{"formula": "Si0.25Ge0.75/Si0.75Ge0.25 on Si0.5Ge0.5(001)", "xc": "HSE06+SOC", "conduction-band offset (second layer minus the first layer) [eV]": -0.385, "valence-band offset (first layer minus the second layer) [eV]": 0.406, "calculated bandgap of the first layer [eV]": 0.848, "calculated bandgap of the second layer [eV]": 0.869}
{"formula": "junction between CaSnO3 and PbTiO3 (substrate: BaHf0.25Ti0.75O3(001))", "xc": "a dielectric-dependent hybrid+SOC", "remark": "this method failed a lab check: barrier for electrons", "conduction-band offset (second layer minus the first layer) [eV]": -0.420}
{"formula": "junction between HgxCd1−xTe (x = 0.6875) and Zn0.1875Cd0.625Mg0.1875Te (substrate: CdTe(001))", "xc": "HSE06+SOC", "conduction-band offset (second layer minus the first layer) [eV]": 1.02, "valence-band offset (first layer minus the second layer) [eV]": 0.432, "calculated bandgap of the first layer [eV]": 0.105, "calculated bandgap of the second layer [eV]": 1.56}
{"formula": "junction between Ge and ZnS1−xSex (x = 0.75) (substrate: GaAs(110))", "xc": "HSE06+SOC", "remark": "this method failed a lab check: barrier for electrons", "conduction-band offset (second layer minus the first layer) [eV]": 0.0279}
{"formula": "junction between Ge and Si1−xGex (x = 0.40625) (substrate: Si0.78125Ge0.21875(001))", "xc": "HSE06+SOC", "conduction-band offset (second layer minus the first layer) [eV]": -0.255, "valence-band offset (first layer minus the second layer) [eV]": 0.624, "calculated bandgap of the first layer [eV]": 0.570, "calculated bandgap of the second layer [eV]": 0.939}
{"formula": "In0.75Al0.1875Ga0.0625As/In0.3125Al0.6875As0.25Sb0.75 on In0.875Al0.125As(001)", "xc": "HSE06+SOC", "conduction-band offset (second layer minus the first layer) [eV]": 1.08, "valence-band offset (first layer minus the second layer) [eV]": -0.414, "calculated bandgap of the first layer [eV]": 0.651, "calculated bandgap of the second layer [eV]": 1.32}
{"formula": "ZnSe/Hg0.25Zn0.75S0.5Se0.5 on GaAs(001)", "xc": "HSE06+SOC", "conduction-band offset (second layer minus the first layer) [eV]": -0.556, "valence-band offset (first layer minus the second layer) [eV]": 0.0867, "calculated bandgap of the first layer [eV]": 2.32, "calculated bandgap of the second layer [eV]": 1.85}